First-principles data

| Formula | Symmetry | System | Method | Density of states within about 0.4 eV of the Fermi level [states/eV per atom] |
|---|---|---|---|---|
| C15 YIr2 | Fd-3m | - | DFT (LDA) | 0.765 |
| SnGe3 | R3m, No. 160 | under +0.5% of biaxial strain in the (0001) plane ({111} on the underlying cubic axes) | MS2 | 0.059 |